Computed values

- the reaction SiH3OC(CH3)(CHC(CH3)(O))* → SiH2OC(CH3)(CHC(CH3)(O))* + H* on Ir(111): optB88-vdW//rev-vdW-DF2 (remark: not checked against measurements; a lower, chelated state may have been missed; a pose with a barely broken bond is lower) ΔrE for separately adsorbed species -1.59 eV
- oxidative addition reaction Ni(PF3)3 + NH3 → NiH(NH2)(PF3)3 in the gas phase: PW6B95-D3(BJ)//ωB97X-D3(BJ) (remark: the same calculation in ωB97M-V missed its lab check on transition metals' reaction enthalpies; a species has a lower, rearranged form; a species is a high-lying triplet, not what would really form) reaction enthalpy ΔHr (298 K) 181.4 kJ mol⁻¹
- Al at the (11-21)[1-100] symmetric tilt grain boundary in hcp Ru, substituting for Ru, 1.19 solute atoms per nm²: r2SCAN + Landauer transport (remark: this method missed its lab check on pure metals' clean boundaries; may not be converged) change in specific resistance relative to the clean grain boundary 0.092 fΩ m², RA 0.488 fΩ m², 1 − T̄ (T̄ = mean electron transmission probability) 43.3 %, Landauer conductance divided by cross-sectional area 0.8879 ×10¹⁵ S/m²
- amorphous multicomponent oxide with In, Ga and Zn cations in a mole ratio of 10:1:1, Zn atom (bonded to 4 O at 1.89 to 2.04 Å), melt-quench model no. 4, without defects: r2SCAN with semicore states (remark: such values missed their lab check; a learned potential made the glass) ⁶⁷Zn quadrupole coupling constant (C_Q) -19.7 MHz
- low quartz (silica), As_Si–C_Si, charge +1, C1 symmetry, local vibrational mode: the 2nd highest of 2: r2SCAN meta-GGA (remark: its lab check passed, but had no case like this) harmonic wavenumber 1488 1/cm, harmonic LVM frequency (defect carbon as ¹³C instead of ¹²C) 1450 1/cm
- reduced-density amorphous InGaZnO4 (ρ = 5.24 g cm⁻³), In atom (with a share of the trapped electrons; neighbours O at 2.14, 2.22 and 2.27 Å; nearest metal Zn at 2.80 Å; 3.99 Å from the defect) at interstitial H (charge -1; as a hydroxyl; nearest metals Ga at 2.3 Å, Zn at 2.6 Å, Ga at 2.7 Å, Ga at 3.0 Å and In at 3.6 Å): r2SCAN meta-GGA (remark: such values missed their lab check, which had only other elements; a learned potential made the glass; metals trap two of the electrons, and in HSE06 such forms are almost never as stable as charge +1) C_Q (e²qQ/h) of ¹¹⁵In 402 MHz, electric-field-gradient (EFG) asymmetry η 0.66
- hydrogen interstitial close to the amorphous Al2O3/amorphous InGa3Zn2O8 interface, 1.4 Å from interface 2 in a-InGa3Zn2O8, bonded to 1 O for q = +1 and to 2 Ga for q = -1: TASK (remark: one site in one model; a metastable level in HSE06; the glass itself may hold the carrier; the same calculation in HSE06 missed its lab check) Et − Ev (0/-1), a-InGa3Zn2O8 0.91 eV
- gas-phase reaction YCl3(py) → YCl3 + pyridine, py: pyridine: ωB97M(2)//PBE0-D3(BJ) (remark: not checked against measurements) bond-breaking enthalpy at 298 K 161.1 kJ mol⁻¹